Computed values

Q: What does r2SCAN+D3(BJ) give for Zr2TiSn2Se10 [P3m1] (-2.4% uniaxial strain along [1-100])?
A: The mean atomic volume is 24.8 A^3/atom.